- bare MgO(100), surface Mg atom (bonded to 5 O, and to B of the adsorbate; level with the adsorbate-free surface's top heavy atom; one of 2 alike) beside reacted B2H6 (rearranged), coverage 0.71 per nm²: r2SCAN ΔSCF on r2SCAN+rVV10 geometries (remark: its lab check passed, but had no case like this; its calibration, in a metal, may not carry over; other products may be lower) Mg 2p3/2 binding energy (referenced to the vacuum level of the adsorbate-free surface, calibrated to one measured line) 53.91 eV